crystal	system	functional	remark	result
amorphous Ga2O3	Ga atom (bonded to 5 O; 3.45 Å from the defect) at an O vacancy holding two H (charge +2; as one H on metal and a hydroxyl; the missing O was bonded to 3 Ga; nearest metals Ga at 1.8 Å, Ga at 1.9 Å, Ga at 2.4 Å, Ga at 3.1 Å and Ga at 3.5 Å)	HSE06 on r2SCAN geometries	such values missed their lab check; a learned potential made the glass; the sign means little, as η is near 1	⁷¹Ga quadrupole coupling C_Q (eQV_zz/h) -16.5 MHz
a-InGaZnO4	Ga atom (bonded to 4 O; 3.27 Å from the defect) at interstitial H (charge -1; as a hydroxyl; nearest metals Zn at 2.4 Å, In at 2.6 Å, In at 2.6 Å, Zn at 2.8 Å and In at 3.2 Å)	LAK on r2SCAN geometries	such values missed their lab check; a learned potential made the glass; it may ionize in a larger cell; metals trap two of the electrons, and in HSE06 such forms are almost never as stable as charge +1; includes a lasting rearrangement of the glass	⁷¹Ga quadrupole coupling C_Q (eQV_zz/h) 15.1 MHz
In-Ga-Zn oxide (amorphous, 1:1:2 metal atomic ratio)	Ga atom (bonded to 4 O; 3.17 Å from the defect) at an O vacancy holding one H (charge +1; as H on metal; the missing O was bonded to 2 Ga and 1 Zn; nearest metals Ga at 1.8 Å, Ga at 2.1 Å, Ga at 3.2 Å, Zn at 3.4 Å and Zn at 3.4 Å)	r2SCAN	such values missed their lab check; a learned potential made the glass; includes a lasting rearrangement of the glass	⁷¹Ga quadrupole coupling C_Q (eQV_zz/h) 13.8 MHz; EFG asymmetry parameter η 0.61
In-Ga-Zn oxide (amorphous, 1:3:2 metal atomic ratio)	Ga atom (bonded to 4 O; to 5 O without the defect; 2.42 Å from the defect) at an O vacancy holding one H (charge -1; as H on metal; the missing O was bonded to 3 Ga and 1 Zn; nearest metals Ga at 2.0 Å, Ga at 2.2 Å, Ga at 2.4 Å, Zn at 2.4 Å and Ga at 3.0 Å)	LAK on r2SCAN geometries	such values missed their lab check; a learned potential made the glass; it may ionize in a larger cell; metals trap two of the electrons, and in HSE06 such forms are almost never as stable as charge +1; includes a lasting rearrangement of the glass	⁷¹Ga quadrupole coupling C_Q (eQV_zz/h) -20.3 MHz